DFT results

At the HSE06 on r2SCAN+rVV10 geometries level, a vacuum-separated ZrO2 (111) slab containing 3 cation planes and constructed from the non-centrosymmetric orthorhombic structure (space group Pca2_1) (polar axis: c, cell area: 46 Å², adsorbed H2O: 4 per face, H⁺ moved from positive to negative face: 1) (remark: not checked against measurements; some molecules are loosely bound and turn easily; sensitive to the arrangement of H; the k-mesh can miss a band edge) shows an electron affinity (EA) based on the bulk conduction band edge, on the face with positive polarisation charge of 1.37 eV and an EA (bulk band edge, negative polar face) of 0.73 eV.
According to r2SCAN+rVV10, a free-standing (0001) film of 6 cation layers cut from layered hexagonal (P63/mmc) ZnO (indexed on a 3.4 × 3.4 × 4.4 Å cell, bare) (remark: not checked against measurements; the k-mesh can miss a band edge) has an average bulk-based EA of the two surfaces of 4.27 eV.
At the HSE06 on r2SCAN+rVV10 geometries level, a freestanding (001)-oriented tetragonal HfO2 (P42/nmc) thin film with a thickness of 6 cation layers (hkl in the 3.6 × 3.6 × 5.2 Å cell setting, NH-for-O substitution at 2 per 25 Å² on each face) (remark: not checked against measurements; it may have no barrier to the lower form; sensitive to the arrangement of H; only metastable; the k-mesh can miss a band edge) shows an average bulk-based EA of the two surfaces of 0.90 eV.
According to r2SCAN+rVV10, a freestanding (100)-oriented tetragonal Hf0.5Zr0.5O2 (P42/nmc) thin film with a thickness of 8 cation layers (indexing cell: 3.6 × 3.6 × 5.2 Å, cation order: alternating Hf/Zr planes, H2O coverage: 1 per 37 Å² cell on each face) (remark: not checked against measurements; it may have no barrier to the lower form; sensitive to the arrangement of H; only metastable; the k-mesh can miss a band edge) has an E_vac − E_CBM(bulk) at the surface with the higher vacuum level of 3.08 eV and a bulk-referenced electron affinity (lower-vacuum-level side) of 2.03 eV.
According to r2SCAN+rVV10, a freestanding rutile-type TiO2 (P42/mnm) nanosheet with (110) faces and a thickness of 4 cation layers (peroxo groups on both faces, from 2 extra O on each per 38 Å², 2×1 cell) (remark: not checked against measurements; the k-mesh can miss a band edge) has an average bulk-based EA of the two surfaces of 5.54 eV.
At the r2SCAN+rVV10 level, a free-standing (10-10) film of 6 cation layers cut from wurtzite (P63mc) AlN (in-plane lattice relaxed, with areas as cut, bare) (remark: not checked against measurements; the k-mesh can miss a band edge) shows an average bulk-based EA of the two surfaces of 1.36 eV.
According to one-shot HSE06 on r2SCAN+rVV10 orbitals and geometries, a β-Ga2O3(001) slab in vacuum (6 cation layers, bulk space group C2/m) (Miller indices referred to a 12.2 × 3.0 × 5.8 Å cell, 2×1 surface cell, 1 H2O adsorbed per 37 Å² cell on each surface) (remark: not checked against measurements; sensitive to the arrangement of H; the k-mesh can miss a band edge) has an average bulk-based EA of the two surfaces of 3.85 eV.
At the HSE06 on r2SCAN+rVV10 geometries level, a free-standing (0001) film of 2 cation layers cut from hexagonal (P-3m1) La2O3 (3.9 x 3.9 x 6.1 Å reference cell for hkl, uncovered surfaces) (remark: not checked against measurements; the k-mesh can miss a band edge) shows an average bulk-based EA of the two surfaces of 1.32 eV.